Computed values

## BaSrSi (F-43m)
r²SCAN results
remark: without LO-TO splitting
highest Γ-point phonon frequency: 173 cm⁻¹

## ordered Al2Hf0.5Zr0.5N2 (P2/m)
HSE06+D3(BJ) results
formation enthalpy: -1.12 eV per atom

## LiRu2B2 (P4/mbm)
r²SCAN results
formation enthalpy: -0.36 eV per atom

## Ti2ZnN (P63/mmc), under uniaxial strain of -2.4% in the [1-100] direction
PBEsol results
volume: 12.6 Å³/atom